DFT results

Q: What does r2SCAN give for Sn5GeSi10 (P2)?
A: The minimum distance from Sn to its nearest neighbors is 2.565 Å and the maximum distance from Sn to its first-shell neighbors is 2.720 Å.

Task: estimate the PBEsol result for SiSn (Cm, #8).
Answer: minimum distance from Sn to its nearest neighbors 2.575 Å and maximum distance from Sn to its first-shell neighbors 2.803 Å

Task: estimate the r2SCAN result for Ag3Zn3Sn2 (Pm, #6) (+1% equibiaxial strain in (010)) (remark: doubtful: the cell may not be fully relaxed).
Answer: minimum distance from Sn to its nearest neighbors 2.915 Å and maximum distance from Sn to its first-shell neighbors 3.306 Å

Q: What does PBE+D3(BJ) give for Sn5O6 (P21/c, #14)?
A: The minimum distance from Sn to its nearest neighbors is 2.088 Å and the maximum distance from Sn to its first-shell neighbors is 2.156 Å.

Q: What does PBEsol give for SnSi3O8 (C2/m, #12)?
A: The minimum distance from Sn to its nearest neighbors is 2.006 Å and the maximum distance from Sn to its first-shell neighbors is 2.040 Å.

Q: What does PBE+D3(BJ) give for SnMoSe4 (P21/m, #11)?
A: The minimum distance from Sn to its nearest neighbors is 2.660 Å and the maximum distance from Sn to its first-shell neighbors is 2.679 Å.

Task: estimate the PBEsol result for SnSiO4 (P2, #3).
Answer: minimum distance from Sn to its nearest neighbors 1.929 Å and maximum distance from Sn to its first-shell neighbors 2.297 Å

Task: estimate the PBEsol result for Si4GeC2Sn (Pm, #6).
Answer: minimum distance from Sn to its nearest neighbors 2.222 Å and maximum distance from Sn to its first-shell neighbors 2.222 Å

Task: estimate the PBE result for SnGeSi2O8 (P2/m, #10).
Answer: minimum distance from Sn to its nearest neighbors 2.015 Å and maximum distance from Sn to its first-shell neighbors 2.106 Å

Q: What does PBE give for SnGe13 (Cm, #8)?
A: The minimum distance from Sn to its nearest neighbors is 2.620 Å and the maximum distance from Sn to its first-shell neighbors is 2.656 Å.

Q: What does r2SCAN give for CdSn2O3 (C2/m, #12)?
A: The minimum distance from Sn to its nearest neighbors is 2.124 Å and the maximum distance from Sn to its first-shell neighbors is 2.221 Å.

Q: What does rev-vdW-DF2 give for Mo2Sn3S10 (C2/m, #12)?
A: The minimum distance from Sn to its nearest neighbors is 2.538 Å and the maximum distance from Sn to its first-shell neighbors is 2.614 Å.

Task: estimate the PBEsol result for Au3Ag3Sn2 (Pm, #6).
Answer: minimum distance from Sn to its nearest neighbors 2.960 Å and maximum distance from Sn to its first-shell neighbors 3.066 Å

Q: What does rev-vdW-DF2 give for PbSnBr2I2 (Pm, #6)?
A: The minimum distance from Sn to its nearest neighbors is 2.976 Å and the maximum distance from Sn to its first-shell neighbors is 3.217 Å.

Task: estimate the PBE result for Ag5CuSn2 (Pm, #6).
Answer: minimum distance from Sn to its nearest neighbors 2.878 Å and maximum distance from Sn to its first-shell neighbors 3.090 Å

Task: estimate the PBE+D3(BJ) result for SnMoTe4 (P21/m, #11).
Answer: minimum distance from Sn to its nearest neighbors 2.890 Å and maximum distance from Sn to its first-shell neighbors 2.996 Å

Q: What does r2SCAN give for SnGe3Se4 (C2/m, #12)?
A: The minimum distance from Sn to its nearest neighbors is 2.950 Å and the maximum distance from Sn to its first-shell neighbors is 2.955 Å.

Task: estimate the r2SCAN result for SnSi5C6 (Cm).
Answer: minimum distance from Sn to its nearest neighbors 2.070 Å and maximum distance from Sn to its first-shell neighbors 2.131 Å

Q: What does r2SCAN give for Si4CSn3 (Pm)?
A: The minimum distance from Sn to its nearest neighbors is 2.276 Å and the maximum distance from Sn to its first-shell neighbors is 2.771 Å.

Q: What does r2SCAN give for Au3Ag2In2Sn3 (Pm)?
A: The minimum distance from Sn to its nearest neighbors is 2.804 Å and the maximum distance from Sn to its first-shell neighbors is 3.729 Å.

Q: What does PBEsol give for Ag4CuNiSn2 (Pm)?
A: The minimum distance from Sn to its nearest neighbors is 2.734 Å and the maximum distance from Sn to its first-shell neighbors is 3.026 Å.

Q: What does rev-vdW-DF2 give for Sn2OH2 (C2/m, #12)?
A: The minimum distance from Sn to its nearest neighbors is 1.923 Å and the maximum distance from Sn to its first-shell neighbors is 2.187 Å.